First-principles data

A film with its surfaces parallel to the (010) planes of Ta2AsP (thickness ≈ 8 Å, indexed as {100} in the underlying tetragonal cell, Ge substituted for the outermost As) was studied in DFT (LDA), where its calculated bandgap equals 0.00 eV.

Within DFT (LDA), the (100) surface of Al5PAs4 (I-4m2, no. 119) (6.0 Å thin film) (remark: doubtful: it includes the strain energy of another functional's geometry) is found to have a surface energy σ of 1.04 J/m^2.

A Si-on-Al substitution (site 2 of 2) in InAl2P3 (P3m1, no. 156) (site fraction 1/8) was studied in DFT-PBEsol (remark: doubtful: the moment doesn't fit the electron count, so bands are partly filled on this k-mesh), where its net spin magnetization integrated over the cell equals 0.547 Bohr magnetons and its maximum site-projected spin moment equals 0.060 Bohr magnetons.

ZnSe2O5 (Pbcn, no. 60) was studied in revPBE+D3(BJ) (remark: doubtful: it includes the strain energy of another functional's geometry), where its formation energy from the elements equals -0.59 eV atom⁻¹. As measured, it has a formation enthalpy of -888.3 kJ/mol (298 K, approximate, derived from dissolution enthalpy, acid solution calorimetry).

Within RPBE, a Nb-on-W substitution in RuWO5 (Pmma, no. 51) (site fraction 1/4) (remark: doubtful: it includes the strain energy of another functional's geometry) is found to have a substitution energy of -1.69 eV.

A Mg-on-Sn substitution in Si2GeSn (R3m, no. 160) (site fraction 1/7) was studied in PET-OMAD-S (machine-learned potential), where its substitution energy equals 0.67 eV.

HfTiIr2Si4 (Pm, no. 6) ((001) biaxial strain ε∥ = +2%, ordered-cell indexing) was studied in AM05, where its density of electronic states g(E) within roughly 0.4 eV on either side of the Fermi level equals 0.529 states/eV per atom.

Within DFT-PBE, a C-on-P substitution (next to 2 Ga and 2 In) in In4GaAlP6 (Pm, no. 6) (site fraction 1/12) is found to have a substitution energy of 3.30 eV.

Within B3LYP, a neutral native N interstitial in TlInN2 (P3m1, no. 156) (supercell of 32 atoms) (remark: doubtful: the moment doesn't fit the electron count, so bands are partly filled on this k-mesh) is found to have a calculated HOMO-LUMO energy gap ΔEHL of 0.000 eV, a net spin magnetization integrated over the cell of 1.5 Bohr magnetons and a maximum site-projected spin moment of 0.545 Bohr magnetons.

Ag2TaSbO6 (R-3, no. 148) was studied in DFT-PBE, where its cell volume per atom equals 12.3 A^3/atom.

Li15Si4 (I-43d, no. 220) was studied in rSCAN (remark: doubtful), where its density of electronic states g(E) within roughly 0.4 eV on either side of the Fermi level equals 0.223 states/eV per atom.

The (11-20) surface of ilmenite-type MgSnO3 (R-3) (10.6 Å film) was studied in DFT-PBE, where its electron affinity (EA) equals 5.50 eV.